At the HSE06 hybrid DFT level, SnTi3CGe3 (P3m1, trigonal) shows a density of states within about 0.2 eV of the Fermi level of 0.470 states/eV per atom.
According to DFT (PBEsol), CaRhNiSi2 (I-4m2, tetragonal) has a density of states within about 0.2 eV of the Fermi level of 0.560 states/eV per atom, a shear modulus (Hill average) of 62.62 GPa, a Young's modulus (Hill average) of 160.8 GPa, an elastic constant C11 of 190.7 GPa, an elastic constant C12 of 72.17 GPa and an elastic constant C13 of 99.73 GPa.
At the DFT (PBEsol) level, TiIr7 (Fm-3m, cubic) (+2% biaxial strain parallel to (001), zero out-of-plane strain) shows a density of states within about 0.2 eV of the Fermi level of 0.661 states/eV per atom, an energy relative to the unstrained cell of 27.42 meV/atom and a mean in-plane stress, positive in tension of 14.77 GPa.
At the DFT-LDA level, FeVF6 (Fm-3m, cubic) (remark: not the ground state; doubtful: the cells may be in different spin or electronic states, so their differences needn't come from the stated change) shows a density of states within about 0.2 eV of the Fermi level of 1.475 states/eV per atom and a spin polarisation near the Fermi level of 39.10 %.